Crystal	Symmetry	Case	Functional	Remark	Result
gaseous SnH3(OSiMe3)	-	name: trihydrido(trimethylsiloxo)tin	G0W0@ωB97X-D3(BJ)//ωB97X-D3(BJ)	not checked against measurements	binding energy of occupied level 14 counted down from the HOMO, degenerate levels counted once 29.0 eV
(0001) surface of β-Si3N4 bearing 6.0 NH2 and 6.0 NH per square nanometer	-	band of the symmetric Ru-C stretch of CH bonded to two C and Ru (mixed with the skeletal bend at Ru bonded to five C and N; one mode per cell) at the reacting site after the step N-H* + Ru(EtCp)(dmpd) → N-Ru(EtCp)* + Hdmpd (dmpd = 2,4-dimethylpentadienyl), in-plane cell area of 1.5 nm²	DFT-PBEsol	the product may have lower forms	d_avg of the bonds involved in the stretching mode 2.141 Å
HCOOH adsorption on the pristine TiN(111) slab with Ti termination	-	molecular adsorbate, areal density 1.08 nm⁻²	r²SCAN+rVV10	the slab's magnetism is unchecked; the slab's magnetism is probably much exaggerated; at best metastable, as a reacted form is lower in r2SCAN+rVV10	shortest interfacial O-Ti bond, adsorbate O to substrate Ti 2.05 Å; shortest interfacial C-Ti bond, adsorbate C to substrate Ti 2.13 Å; largest C-O bond length change, adsorbed minus free molecule 0.213 Å; largest C-H bond length change, adsorbed minus free molecule -0.009 Å; largest O-H bond length change, adsorbed minus free molecule 0.002 Å
A-La2O3	-	Hf–Zr defect pair (Hf_{La}–Zr_{La}), q = 0, 4-fold coordinated O site, host O–La bond lengths 2.37–2.45 Å	DFT-r2SCAN	-	QTAIM charge of a single O atom 1.3 Å away from the defect centre -1.37 e; QTAIM charge of a single O atom 1.6 Å away from the defect centre -1.38 e; q_Bader(O) averaged over 2 atoms 2.7 Å from the defect center -1.38 e; q_Bader(La) averaged over 2 atoms 2.8 Å from the defect center 2.10 e; q_Bader(O) averaged over 2 atoms 3.1 Å from the defect center -1.37 e; q_Bader(O) averaged over 2 atoms 3.6 Å from the defect center -1.40 e
monoclinic HfO2	P21/c	Ti on Hf's site next to interstitial N, charge +2, spin 1/2, about C1 symmetry, nucleus: Hf with 7 O at 2.03 to 2.43 Å, 3.23 Å from the atom with the most spin	DFT-HSE06	the isotropic part lacks core polarization	Hf-177 isotropic HFCC 12.8 MHz; dipolar ¹⁷⁷Hf hyperfine coupling constant T (A∥ = a_iso + 2T) 1.31 MHz
Ga-site vacancy with 2 H atoms added, near the interface of Al2O3 on (0001) GaN	-	Al2O3/GaN interface 1, gallium-polar (0001) orientation of the GaN, 0.8 Å into the GaN	DFT-r2SCAN	one site in one model; includes a wider rearrangement of the stack; the same calculation in HSE06 missed its lab check	thermodynamic charge transition level ε(+4/+3) referenced to the GaN valence band maximum 0.09 eV; thermodynamic charge transition level ε(+3/0) referenced to the GaN valence band maximum 0.36 eV; thermodynamic charge transition level ε(+3/-1) referenced to the GaN valence band maximum 0.39 eV
SiHCl3* → SiHCl2* + Cl* on the Si-terminated Mo3Si(110) surface with 3.7 N(CH3)2/nm² preadsorbed	-	in-plane cell area 1.35 nm²	RPBE//rev-vdW-DF2	the barrier may be too high, as the path starts above the reactants' lowest state; the search may have missed a lower arrangement of the layer; a lower path may have been missed; DFT didn't follow the whole path; the reactant is unbound in this method, so this means little	forward activation barrier from the adsorbed reactant 2.20 eV
4H-SiC	P6_3mc	Sc–vacancy defect pair (Sc_{Si}–Va_{C}), 4H polytype, charge -2, spin 1/2, on the hexagonal site of C and the quasi-cubic site of Si, about Cs symmetry, nucleus: C with 4 Si at 1.88 to 1.95 Å, 3.4 Å from the atom with the most spin, mean of 2 alike	r²SCAN on HSE06 geometries	-	∫(ρ↑ − ρ↓) dV over the atom's Voronoi cell 0.071 electrons